First-principles data

* clean Ru(0001), inhibitor layer of butyl(dimethylamino)dimethylsilane (bound by SiMe2(nBu)(NMe2) → SiC8H20N* + ½ H2), 1.57 nm² cell: RPBE//r2SCAN+rVV10 (remark: r2SCAN+rVV10 missed its lab check on layers' densities and losses) reaction energy per added molecule (from 0 to 0.6 per nm²) 0.80 eV, reaction energy per added molecule (from 0.6 to 1.3 per nm²) 1.66 eV, reaction energy per added molecule (from 1.3 to 1.9 per nm²) 1.04 eV, reaction energy per added molecule (from 1.9 to 2.5 per nm²) 2.96 eV